crystal, symmetry, functional, electron band mass [m_0]
KLi2MoF6, C2, r2SCAN+U, 0.65
Rb3La3PaSe8, R-3m, r2SCAN+rVV10, 1.90
UH2Te, Pmmn, r2SCAN, 5.80
BiAuO₂, "C2/m, monoclinic", r2SCAN, 0.34
RbNa₂SbCl₆, "R3, rhombohedral", r2SCAN+rVV10, 1.80
Fe(AsF₃)₂(AsF₆)₂, "P2₁/c, monoclinic", r2SCAN+U+rVV10, 5.10
Cs₃SmP₂S₈, "P2₁/c, monoclinic", r2SCAN+rVV10, 1.10
Na₄SrCl₆, "Cmcm, orthorhombic", r2SCAN, 0.51
BaMg2FeH8, P-3m1, r2SCAN, 0.79
CsTiAt3, P63/mmc, r2SCAN+rVV10, 3.00
Na₂BiAsSe₄, "P2/m, monoclinic", r2SCAN+rVV10, 0.19
KU(PO₄)₂, "R3̄, rhombohedral", r2SCAN+U, 10.00